At the r²SCAN level, a Tl₂HgSe₂(010) slab (Pbam) (film 11.4 angstroms in thickness) shows an ionization potential (IP) of 5.31 eV.
At the r²SCAN+rVV10 level, S_O (4-fold site) in pyrochlore Mn₂Sb₂O₇ (site fraction 1/28) (remark: not the ground state; doubtful: it includes the strain energy of another functional's geometry) shows an energy of substitution of 1.04 eV.
According to HSE, LaAg2Sn (P63/mmc) has an average DOS within approximately ±0.2 eV of the Fermi level of 0.622 states/eV per atom.
At the r²SCAN+D3(BJ) level, Zn_Al (5-fold site) in Y₃Ag₃Al₈ (C2/m) (site fraction 1/16) shows an energy of substitution of -0.18 eV.
At the GGA-PBEsol level, CuTeSe (P2₁3) shows a cell volume per atom of 20.6 A^3/atom.
According to HSE, Nᵢ[0] in Mg₃Pd₁₂Ga (P4/mmm) (vs. pure elements, 32 atoms/cell) (remark: doubtful: it includes the strain energy of another functional's geometry) has a defect formation enthalpy ΔH_f of 1.55 eV.
At the GGA-PBEsol level, an Ag₂HgGeSeTe₃(010) slab (Cm) (film 8.9 angstroms in thickness) shows a γ_surf of 0.32 J/m².
At the HSE level, NbPd3Zn2 (P4/mmm) shows an average DOS within approximately ±0.4 eV of the Fermi level of 0.334 states/eV per atom.
At the GAM level, a Mg₂Sc₂Ir₄B(101) slab (I4/mmm) (film 18.7 angstroms in thickness) (remark: doubtful: it includes the strain energy of another functional's geometry) shows a γ_surf of 1.59 J/m².
According to r²SCAN+SOC, the (100) surface of Cs2NbCl4I2 (I4/mmm) (11.6 Å film) (remark: doubtful: it includes the strain energy of another functional's geometry) has a γ_surf of 0.10 J/m².
According to TASK, a BaScTe₃(110) slab (C2/m) (film 11.0 angstroms in thickness) has an EA of 2.37 eV.
According to GGA-PBEsol, a MgCdZnTe₃(010) slab (Cm) (film 8.9 angstroms in thickness) has an ionization potential (IP) of 5.46 eV.
At the HISS level, Mg₂MnCl₆ (C2/m) shows a maximum site-projected spin moment of 4.638 μ_B.
According to LDA+U, W_Zn (site 2 of 2) in alpha-Zn₃V₂O₈ (site fraction 1/6) has a net spin magnetic moment per cell of 4 μ_B and a maximum site-projected spin moment of 1.067 μ_B.
At the HSE level, SnZnHg₂S₄ (P4̄2m) shows a heat of formation of -0.34 eV per atom.
At the HSE level, Li_Cu in CuAuF₅ (C2/c) (site fraction 1/4) (remark: doubtful: it includes the strain energy of another functional's geometry) shows an energy of substitution of 0.22 eV.
At the r²SCAN level, a CuBSe₂(010) slab (Pna2₁) (film 3.7 angstroms in thickness) shows an ionization potential (IP) of 5.15 eV.
At the r²SCAN level, Sb substituting for Ti in TiCr2 (Fd-3m) (1 in 8) shows an energy of substitution of 0.50 eV.
At the DFT-LDA level, a CdHgZnTe₃(112̄0) slab (P3m1) (film 9.0 angstroms in thickness) shows an EA of 4.09 eV.
At the HSE level, a CaSn₂S₃(110) slab (I4/mmm) (film 8.6 angstroms in thickness) shows a calculated energy gap of 1.14 eV.
At the r²SCAN level, Ag substituting for Na (5-fold site) in Na2MnP2O7 (P-1) (1 in 8) shows an energy of substitution of 3.41 eV.
According to PET-OMAD-S+D3(BJ) (machine-learned potential), a Li₂CdSiS₄(100) slab (I4̄) (film 14.0 angstroms in thickness) has a γ_surf of 0.83 J/m².
According to PET-OMAD-S (machine-learned potential), Hf₂ZrTi₅N₈ (R3m) has a heat of formation of -1.93 eV per atom.
At the r²SCAN+D3(BJ) level, a Ga₂Al₂NP₃(112̄0) slab (R3m) (film 3.7 angstroms in thickness) shows an ionization potential (IP) of 6.05 eV.